Calculated properties

Crystal & System & Method & Remark & (0/-1) charge transition level above the VBM of amorphous Si$_{3}$N$_{4}$ [eV] & Energy from the 0/-1 transition level up to the amorphous Si$_{3}$N$_{4}$ CBM [eV] & (0/-1) charge transition level above the VBM of amorphous Al$_{2}$O$_{3}$ [eV] & Energy from the 0/-1 transition level up to the amorphous Al$_{2}$O$_{3}$ CBM [eV] \\
\hline
interstitial H near the interface of amorphous Al2O3 on amorphous Si3N4 & 3.8 Å into the amorphous Si3N4 from interface 2, bonded to 1 N at charge +1, bonded to 1 Si at charge -1 & HSE06 & one site in one model; a metastable level; its rebonding leaves an atom further out short of a bond; the H stays a proton, with its electrons on the stack's own atoms; not converged with the cell's size; its depth differs with its charge; this method missed its lab check & 0.80 & 3.65 & 2.92 & 2.52 \\